Calculated properties

Ru substituting for Cu in orthorhombic Cu2GeSe3 (space group Imm2) (1 in 10) was studied in vdW-DF-C09, where its density of states within about 0.4 eV of the Fermi level equals 0.275 states/eV per atom.

Within HSE06, the Al1 N1 (110) surface (space group P4$_{2}$/mnm, tetragonal) (d$_{slab}$ = 13.1 Å) is found to have a computed band gap of 3.61 eV. As measured, bulk Al1 N1 (hexagonal, P63mc) has a band gap of 6.28 eV (0 K).

Within PET-OMat-S (machine-learned potential), a neutral silicon vacancy (VSi) in Ge1 In2 O7 Si1 (space group Cm, monoclinic) (vs. pure elements, 44 atoms/cell) is found to have a formation energy of 12.50 eV.

A neutral cobalt vacancy (VCo) in Co4 Fe3 Pt1 (space group I4/mmm, tetragonal) (supercell of 32 atoms) was studied in PBEsol, where its largest shift of a host atom equals 0.156 Å.

Au substituting for Pd (site 2 of 3) in La2Pd4BiSb3 (space group P-4m2) (1 in 16) was studied in BEEF-vdW (remark: doubtful: it includes the strain energy of another functional's geometry), where its substitution energy equals 0.72 eV.

Within LDA, Au1 Zr3 (space group P4/mmm, tetragonal) is found to have a density of states within about 0.2 eV of the Fermi level of 0.773 states/eV per atom.

Within r2SCAN, rhodium-site nickel (NiRh) in Ir2 Mo1 Rh1 (space group Cmcm, orthorhombic) (substituted fraction x = 1/8) is found to have a substitution energy of 0.54 eV.

Within r2SCAN+D3(BJ), a sheet of ErSeI (space group Pmmn) (1 layer) (remark: not the ground state) is found to have an electron affinity of 5.51 eV.

Within BLYP, Mg substituting for Sc in ScHfSb (space group P4/nmm) (1 in 8) (remark: doubtful: it includes the strain energy of another functional's geometry) is found to have a substitution energy of 0.68 eV.

A neutral Pt vacancy in YPt2Zn (space group P4/mmm) (32-atom cell) was studied in OFR2, where its density of states within about 0.4 eV of the Fermi level equals 0.287 states/eV per atom.

Within PBEsol, Mn4CoNiAl2 (space group P-4m2) (remark: doubtful) is found to have a density of states within about 0.4 eV of the Fermi level of 0.741 states/eV per atom, a spin polarisation near the Fermi level of 16.47 % and a largest spin moment on one atom of 2.548 μB.

Within rVV10, a neutral Co interstitial in UCoGa5 (space group P4/mmm) (28-atom cell) is found to have a density of states within about 0.4 eV of the Fermi level of 0.936 states/eV per atom, a spin polarisation near the Fermi level of 29.23 % and a largest spin moment on one atom of 1.490 μB.

A sheet of MoSSe was studied in HSE06, where its ionization potential equals 6.04 eV.

The (001) surface of ZnO (space group Pnma) (13.0 Å film) was studied in r2SCAN+D3(BJ), where its ionization potential equals 5.44 eV. When ZnO (P63mc) is measured, the ionisation energy is 7.7 eV (hole-blocking layer, quoted as HOMO level).

the Al2 B2 Mn3 (100) surface (space group Cmmm, orthorhombic) (d$_{slab}$ = 7.1 Å) was studied in PBEsol (remark: doubtful), where its net magnetic moment equals 0.65 μB per atom.

Cl3 I2 In5 (space group C2/m, monoclinic) was studied in HSE06, where its shortest distance between two atoms equals 3.004 Å.